Calculated properties

* MoIr on 3C-SiC(110): r2SCAN specific interfacial energy 2.29 J m-2
* YPd<sub>3</sub> on AlGaN<sub>2</sub>(000-1): r2SCAN specific interfacial energy 1.54 J m-2
* ScSe on 6H-SiC(000-1): r2SCAN specific interfacial energy 1.29 J m-2
* Sc3CoC4 on Ge(110): r2SCAN specific interfacial energy 0.18 J m-2
* C<sub>49</sub>-TiSi<sub>2</sub> on Si(110), with Ge segregated at the interface: r2SCAN specific interfacial energy 1.38 J m-2
* YCu2 on Si(110): r2SCAN specific interfacial energy -0.15 J m-2
* HfSi on AlSb(001): r2SCAN specific interfacial energy 1.34 J m-2
* V<sub>3</sub>Sb on c-BN(001): r2SCAN specific interfacial energy 3.62 J m-2
* CoAs on 3C-SiC(100): r2SCAN specific interfacial energy 1.41 J m-2
* Ru on InAlP2(110): r2SCAN specific interfacial energy 1.02 J m-2
* Pd<sub>2</sub>As on BeTe(001): r2SCAN specific interfacial energy 0.86 J m-2
* ScNi<sub>2</sub>Ga on AlN(000-1): r2SCAN specific interfacial energy 0.79 J m-2
* TiSi<sub>2</sub> on β-Ga<sub>2</sub>O<sub>3</sub>(010): r2SCAN specific interfacial energy 0.78 J m-2
* Sn on AlGaN<sub>2</sub>(0001): r2SCAN specific interfacial energy 1.29 J m-2
* Zn on ZnTe(001): r2SCAN specific interfacial energy 0.69 J m-2
* Ru2P on ZnSe(001): r2SCAN specific interfacial energy 1.14 J m-2